Calculated properties

At the ωB97M(2)//PBE0-D3(BJ) level, the gas-phase reaction SF3 → SF2 + F (remark: not checked against measurements) shows a BDE at 298 K of 234.1 kJ mol⁻¹.
At the ωB97M(2)//PBE0-D3(BJ) level, the gas-phase reaction Zr(SiH3)(OMe)3 → Zr(SiH3)(OMe)2 + OMe (remark: not checked against measurements) shows a BDE at 298 K of 502.2 kJ mol⁻¹.
According to ωB97M(2)//PBE0-D3(BJ), the gas-phase reaction Li(guan) → Li + guan (guan: N,N'-diisopropyl-2-dimethylamidoguanidinato) (remark: not checked against measurements) has a BDE at 298 K of 360.5 kJ mol⁻¹.
At the r2SCAN-D4//PBE0-D3(BJ) level, the gas-phase reaction Sc(allyl)3 → Sc(allyl)2 + allyl (remark: not checked against measurements) shows a BDE at 298 K of 272.9 kJ mol⁻¹.
At the ωB97M-V//PBE0-D3(BJ) level, the gas-phase reaction TaCl(OiPr)4 → Ta(OiPr)4 + Cl shows a BDE at 298 K of 457.9 kJ mol⁻¹, a Gibbs free energy change of the reaction at 298 K and 1 bar of 417 kJ mol⁻¹, a Gibbs free energy change of the reaction at 500 K and 1 bar of 388 kJ mol⁻¹ and a Gibbs free energy change of the reaction at 700 K and 1 bar of 360 kJ mol⁻¹.
According to CCSD(T)//PBE0-D3(BJ), the gas-phase reaction SnH3(iBu) → SnH3 + iBu has a BDE at 298 K of 277.7 kJ mol⁻¹.
According to PBE0-D3(BJ), the gas-phase reaction TaF2(OH)3 → TaF2(OH)2 + OH (remark: not checked against measurements) has a BDE at 298 K of 466.4 kJ mol⁻¹ and a reaction entropy at 298 K and 1 bar of 166 J/(mol K).
According to ωB97M(2)//PBE0-D3(BJ), the gas-phase reaction ZnCl(Me-amd) → ZnCl + Me-amd (Me-amd: N,N'-dimethylacetamidinato) (remark: not checked against measurements) has a BDE at 298 K of 370.4 kJ mol⁻¹.
According to PBE0-D3(BJ), the gas-phase reaction ZrH(NMe2)3 → ZrH(NMe2)2 + NMe2 (remark: not checked against measurements) has a BDE at 298 K of 366.6 kJ mol⁻¹ and a reaction entropy at 298 K and 1 bar of 194 J/(mol K).
At the ωB97M(2)//PBE0-D3(BJ) level, the gas-phase reaction SnCl3(OiPr) → SnCl2(OiPr) + Cl shows a BDE at 298 K of 356.1 kJ mol⁻¹.
According to r2SCAN-D4//PBE0-D3(BJ), the gas-phase reaction NH3 → NH2 + H (remark: not checked against measurements) has a BDE at 298 K of 430.3 kJ mol⁻¹.
At the PBE0-D3(BJ) level, the gas-phase reaction TaCl4(StBu) → TaCl4 + StBu (remark: not checked against measurements) shows a BDE at 298 K of 260.7 kJ mol⁻¹ and a reaction entropy at 298 K and 1 bar of 189 J/(mol K).
At the ωB97M(2)//PBE0-D3(BJ) level, the gas-phase reaction MoCpEt(CO)3 → MoEt(CO)3 + Cp (remark: not checked against measurements) shows a BDE at 298 K of 421.2 kJ mol⁻¹.
At the ωB97M(2)//PBE0-D3(BJ) level, the gas-phase reaction TiF3 → TiF2 + F shows a BDE at 298 K of 616.6 kJ mol⁻¹.
At the r2SCAN-D4//PBE0-D3(BJ) level, the gas-phase reaction Mo(MeCp)(CO)2(NO) → Mo(CO)2(NO) + MeCp (remark: not checked against measurements) shows a BDE at 298 K of 463.8 kJ mol⁻¹.
According to ωB97M(2)//PBE0-D3(BJ), the gas-phase reaction WEt5 → WEt4 + Et has a BDE at 298 K of 177.5 kJ mol⁻¹.